Calculated properties

Al11 Ta4 Ti9 (Cmmm, #65) by r2SCAN → paramagnetic Curie temperature θ_p 154 K
B2 Ba1 Fe2 O7 (R32, #155) by r²SCAN+U → paramagnetic Curie temperature θ_p -703 K